DFT results

At the r2SCAN+rVV10 level, SrSnP in P4/nmm shows a solar absorptance of a flat surface of 55 %, a localised surface plasmon Q factor (−ε_1/ε_2) for 633 nm light of 0.00 and a reflectivity at 633 nm of 40 %.
At the r2SCAN+rVV10 level, RbAu5 in P6/mmm shows a solar absorptance of a flat surface of 42 %, a localised surface plasmon Q factor (−ε_1/ε_2) for 1064 nm light of 2.12, a reflectivity at 1064 nm of 77 %, a visible light transmittance of a film 10 nm thick of 37 % and a reflectance contrast between polarisations at 1064 nm of 23 points.
According to r²SCAN, CrB-type CaSi has a solar absorptance of a flat surface of 63 %, a localised surface plasmon Q factor (−ε_1/ε_2) for 532 nm light of 0.00, a reflectivity at 532 nm of 42 %, a visible light transmittance of a film 10 nm thick of 33 % and a reflectance contrast between polarisations at 532 nm of 20 points.
According to r²SCAN, BaPdGe in P213 has a solar absorptance of a flat surface of 50 %, a localised surface plasmon Q factor (−ε_1/ε_2) for 633 nm light of 0.00, a reflectivity at 633 nm of 48 %, a visible light transmittance of a film 10 nm thick of 26 %, a reflectance contrast between polarisations at 633 nm of 0 points and an average interband ε_2 from 800 to 2500 nm of 26.3.